Computed values

- Bi2Se3 (space group P2_1/m): r²SCAN+rVV10 average self-force constant of Bi 86 N/m, average self-force constant of Se 71 N/m
- C5H7CdCl2N3O3 (space group P-1): r²SCAN+rVV10 average self-force constant of Cd 111 N/m, average self-force constant of C 827 N/m, average self-force constant of O 460 N/m, average self-force constant of N 785 N/m, average self-force constant of H 240 N/m, average self-force constant of Cl 57 N/m